First-principles data

* α-cristobalite SiO2(101) with 4.9 single silanols per nm², band of the C-H stretch of CH bonded to two C and Ru (the lower in wavenumber of 2 such; 3 modes per cell) at the reacting site after the step Ru(chd)(CO)3 → Ru(chd)(CO)2* + CO (chd = 1,3-cyclohexadiene), 1.6 nm² cell: rev-vdW-DF2 (remark: not checked against measurements; the product may have lower forms) infrared intensity per cell for polarization perpendicular to the surface 12 km/mol
* fluorinated α-Al2O3(1-102), with 8.2 terminal F and 8.2 bridging F per nm², band of the skeletal bend at Al bonded to three F and three O (mixed with the motion of the slab's own bonds; Al-F stretch of F bonded to three Al; 2 modes per cell), 1.2 nm² supercell: DFT-PBEsol (remark: not checked against measurements; less sure, as it couples to atoms that were held; rough, from few k-points) total in-plane IR intensity per cell (both components added) 380 km/mol
* amorphous InGaZnO4 with 6.9 OH per nm², band of the rock of CH3 bonded to Si (the lower in wavenumber of 2 such; one mode per cell) at the reacting site after the step O-H* + O-SiMe2(NMe2)* → (O)2SiMe2* + HNMe2 (earlier: SiMe2(NMe2)2 binds at O-H and loses NMe2 as HNMe2), 1.2 nm² cell: rev-vdW-DF2 (remark: not checked against measurements; one small patch, and a learned potential made the glass; the product may have lower forms) infrared intensity per cell for polarization perpendicular to the surface 1.6 km/mol
* otherwise H-terminated Si(110), band of the bend of SiH bonded to three Si (8 modes per cell) at the reacting site after the step GeCl4(g) → GeCl3* + Cl* (at two bonded surface atoms (bare Si and bare Si)), 1.3 nm² supercell: r2SCAN+rVV10 (remark: not checked against measurements; the product may have lower forms) infrared intensity per cell for polarization perpendicular to the surface 3.7 km/mol
* (0001)-oriented β-Si3N4 with 6.0 OH and 6.0 NH surface species per nm², band of the Si-O stretch of OH bonded to Si (3 modes per cell) at the reacting site after the step O-H* + Hf(NMe2)4 → O-Hf(NMe2)3* + HNMe2, 1.5 nm² supercell: rev-vdW-DF2 (remark: not checked against measurements; the product may have lower forms) infrared intensity per cell for polarization perpendicular to the surface 42 km/mol
* bare Ru(0001), band of the C-C stretch of CH bonded to two C and Ru (mixed with the bend of CH bonded to two C and Ru; the 3rd highest in wavenumber of 3 such; one mode per cell) at the reacting site before the step C5H5* → C5H4* + H* (earlier: Cp is adsorbed alone), 1.0 nm² cell: r2SCAN+rVV10 (remark: not checked against measurements) infrared intensity per cell for polarization perpendicular to the surface 0.0 km/mol
* hydroxylated (-111)-oriented monoclinic HfO2 surface with 2.3 × 10¹⁴ terminal and 2.3 × 10¹⁴ bridging OH per cm², band of the twist of CH2 bonded to C and Ga (mixed with the rock of CH3 bonded to C; the lower in wavenumber of 2 such; one mode per cell) at the reacting site after the step O-H* + GaEt3 → O-GaEt2* + C2H6, 1.3 nm² supercell: DFT-PBEsol (remark: not checked against measurements; the product may have lower forms) infrared intensity per cell for polarization perpendicular to the surface 0.3 km/mol
* Ge(100)-(2×1), with one SH and one H on each dimer, and every SH on the same side of the row, band of the antisymmetric deformation of CH3 bonded to N (12 modes per cell) at the reacting site after the step S-H* + Hf(NMe2)4 → S-Hf(NMe2)3* + HNMe2, 1.3 nm² cell: DFT-PBEsol (remark: not checked against measurements; the product may have lower forms) infrared intensity per cell for polarization perpendicular to the surface 26 km/mol